{"compound": "SrBe₂PAs", "space_group": "I4mm", "method": "GLLB-SC", "harmonic average of the effective mass of holes over crystal directions [mₑ]": 0.291}